The reaction Ru(EtCp)2 → Ru(EtCp)* + EtCp* (Ru(EtCp)2 = bis(ethylcyclopentadienyl)ruthenium) on bare a-Al2O3 (1.11 nm² cell, gas at 10 Pa) was studied in transition-state theory on HSE06-D3(BJ)//r²SCAN+rVV10 (remark: r2SCAN+rVV10 missed its lab check on sticking probabilities; includes a rearrangement of the surface; one patch of a glass that a learned potential made; the product can fall back, so it assumes a further step that takes 1 s; the saddle covers only part of the step), where its log10 of the net rate per site in s⁻¹, ignoring competing reactions (150 °C) equals -20.5, its log10 of the net rate per site in s⁻¹, ignoring competing reactions (250 °C) equals -16.4, its log10 of the net rate per site in s⁻¹, ignoring competing reactions (350 °C) equals -14.7 and its log10 of the net rate per site in s⁻¹, ignoring competing reactions (450 °C) equals -14.5. Within HSE06, interstitial O atom in the vicinity of the SiO2/Si3N4 interface (2.9 Å into the amorphous Si3N4 from interface 1, bonded to 2 Si at charge +1, bonded to 2 Si at charge -2) (remark: one site in one model) is found to have a net spin moment (charge state -1) of 1 μB, a length of the O atom's shortest bond, to Si (charge state -1) of 1.616 Å, an intrinsic atomic orbital (IAO) charge of the O atom (charge state -1) of -0.91 e and a largest Hirshfeld spin of one atom, on Si (charge state -1) of 0.25 μB. Within r2SCAN, a Zn atom (bonded to 4 O; 2.72 Å from the defect) at interstitial H (charge -1; as a hydroxyl; nearest metals Zn at 2.4 Å, Zn at 2.4 Å, Zn at 2.6 Å, Zn at 2.6 Å and Zn at 2.7 Å) in amorphous Ga-Zn oxide (Ga:Zn = 1:5) (remark: not checked against measurements; a learned potential made the glass; metals trap two of the electrons, and in HSE06 such forms are almost never as stable as charge +1; includes a lasting rearrangement of the glass; without the cell's charged background, about 0.2 eV higher per unit of positive charge; with the core hole its sign may differ) is found to have an initial-state Zn 1s binding-energy shift (relative to its element's mean in the defect-free film) of 0.40 eV and an initial-state Zn 1s binding-energy shift (relative to the same atom without the defect) of 0.28 eV. the reaction Al(CH3)2Br* → Al(CH3)Br* + CH3* on Al/Sc-terminated Al3Sc(111) was studied in RPBE//rev-vdW-DF2, where its activation barrier from the adsorbed reactant equals 0.56 eV and its energy of the transition state relative to the gas-phase reactant equals -0.04 eV. F(i) in cubic RuSi in Pm-3m was studied in PBEsol + defect scattering theory (remark: not checked against measurements; may not be converged with the cell's size; a host atom left its site as it relaxed), where its residual resistivity in the dilute limit equals 5.79 μΩ cm per at.%. Within r²SCAN ΔSCF on r²SCAN+rVV10 geometries, a C atom (in a molecule with no bond to the surface; bonded to 3 H and N; one of 4 alike) of intact adsorbed SiMe2(NMe2)2 on amorphous SiO2 with 4.1 OH groups/nm² (coverage 0.69 per nm²) (remark: not checked against measurements; one small patch, and a learned potential made the glass; the surface is metastable, as it has a lower form) is found to have a core-level C 1s binding-energy shift (relative to C bonded to 3 H and N in gaseous SiMe2(NMe2)2) of 0.35 eV, an initial-state part of the C 1s shift (relative to C bonded to 3 H and N in gaseous SiMe2(NMe2)2) of 1.01 eV and a final-state (screening) part of the C 1s shift (relative to C bonded to 3 H and N in gaseous SiMe2(NMe2)2) of -0.66 eV. Within ωB97M-V//PBE0-D3(BJ), the gas-phase reaction Zr(NMe2)4(thf) → Zr(NMe2)4 + THF (thf: tetrahydrofuran) (remark: not checked against measurements) is found to have a bond dissociation enthalpy at 298 K of 57.2 kJ/mol, a Gibbs energy of reaction at 298 K and 1 bar of 2 kJ/mol, a Gibbs energy of reaction at 500 K and 1 bar of -36 kJ/mol and a Gibbs energy of reaction at 700 K and 1 bar of -73 kJ/mol. An In atom (bonded to 6 O; 3.28 Å from the defect) at an O vacancy (charge +2; the missing O was bonded to 2 In and 1 Ga; nearest metals In at 2.2 Å, In at 2.5 Å, Ga at 3.0 Å, Ga at 3.1 Å and In at 3.3 Å) in In-Ga-Zn oxide (amorphous, 3:1:2 metal atomic ratio) was studied in r2SCAN (remark: not checked against measurements; a learned potential made the glass; includes a lasting rearrangement of the glass; without the cell's charged background, about 0.2 eV higher per unit of positive charge; with the core hole its sign may differ), where its initial-state In 1s binding-energy shift (relative to its element's mean in the defect-free film) equals -0.03 eV and its initial-state In 1s binding-energy shift (relative to the same atom without the defect) equals -0.21 eV. Within r²SCAN+rVV10, wurtzite ZnO doped with 8.33% Ca on the cation sites ((0001) film at -3% biaxial strain, one quasi-random Zn44Ca4O48 cell, single domain) (remark: not checked against measurements) is found to have a piezoelectric constant e33 of 1.02 C/m², a piezoelectric constant e31 of -0.80 C/m², a piezoelectric constant e15 of -0.66 C/m² and a piezoelectric constant e31,f of a clamped film of -1.32 C/m². Within rev-vdW-DF2, N2H4 on Cp-precovered Ru(0001) (1.9 Cp/nm²) (1.59 nm² cell) is found to have a net Bader charge on the adsorbate of 0.12 e, a work function change on adsorption of -0.52 eV and a highest harmonic wavenumber of the adsorbate of 3344 cm-1. Within r²SCAN+rVV10, an inhibitor layer of aniline (bound by aniline → C6H6N* + ½ H2) on bare (0001) face of cobalt (1.47 nm² cell, 0.7 molecules per nm²) is found to have a mean length of the N-Co bonds to the surface of 2.03 Å, a mean length of the C-Co bonds to the surface of 2.16 Å, a mean Bader charge of a molecule's largest adsorbed fragment of -0.96 e and a change in the cell's dipole moment from the uninhibited surface (positive if its positive end points outward) of 0.73 e Å. Within RPBE on rescaled rev-vdW-DF2 geometries, one indium atom incorporated on the cobalt sublattice of CoSi2 at 0.7 Å below the silicon-terminated (111) face (In relaxes off the site) (remark: the same calculation in rev-vdW-DF2 missed its lab check on pure metals; the thin clean slab is slightly more stable with its upper planes slid; reference state: metastable, as a structure with a displaced host atom lies lower) is found to have a segregation energy (from the like site 3.8 Å deep, negative if this site is favored) of -2.70 eV.